Simulation summary

| Crystal | Symmetry | System | Method | Result |
|---|---|---|---|---|
| ordered ZnS₀.₂₅Se₀.₂₅Te₀.₅ | #121 | - | GGA-PBEsol | onset of strong absorption (10 per μm) 2.517 eV; reflectance at 589 nm 27.86 %; refractive index at 589 nm 3.219; extinction coefficient at 589 nm 0.216; refractive index at 193 nm 1.741; extinction coefficient at 193 nm 2.405 |
| Cd₂WNbN₄ | #187 | - | PBEsol+DMFT | largest lasting moment of a d shell in the paramagnet 0.269 μB; largest instantaneous moment of a d shell 1.572 μB; mass enhancement of the quasiparticles 1.194 |
| TiCoIrCu | #93 | at the lattice parameters of TiCoIrAl | GGA-PBEsol | net moment 0.1 μB/atom |
| Zn5CdGeO8 | Immm | - | r²SCAN | median energy of the optical transitions 8.784 eV |
| Ga4S4SeTe | C2/m | - | GGA-PBEsol | calculated band gap 0.0 eV |
| ordered CoS₀.₂₅Se₀.₇₅ | #31 | - | r²SCAN | energy of formation -0.2 eV/atom |
| selenium(IV) oxide | #19 | +2.4% shear, axes [100] and [001] | B1WC | calculated smallest direct gap 4.768 eV |
| Fe₂CrCSn | #123 | - | r²SCAN | density of states within about 0.2 eV of the Fermi level 0.653 states/eV per atom; spin polarisation near the Fermi level -27.27 %; shear modulus (Hill average) 54.52 GPa; Young's modulus (Hill average) 144.3 GPa; elastic constant C11 306.7 GPa; elastic constant C12 98.93 GPa |